Ge on W's site in amorphous WSi2, mean over sites | DFT-r2SCAN (remark: not checked against measurements; a learned potential made the glass; other atoms move most in some hops; some hops differ from the host atom's; only 2 sites gave a value; sites were chosen for an easy hop of the host's atom) | vacancy-hop activation energy relative to W self-diffusion (migration barrier difference minus binding energy): -1.59 eV
La on W's site in amorphous W2C, mean over sites | RPBE on r2SCAN geometries (remark: not checked against measurements; a learned potential made the glass; some hops end in hardly any well; some hops differ from the host atom's; only 1 site gave a value; sites were chosen for an easy hop of the host's atom) | vacancy-hop activation energy relative to W self-diffusion (migration barrier difference minus binding energy): -1.87 eV